{"compound": "In2Ga3AlN6", "space_group": "Cm", "method": "PBEsol", "me* [m_0]": 0.11}
{"compound": "Ga4N3F3", "space_group": "C2", "method": "PBE", "me* [m_0]": 0.18}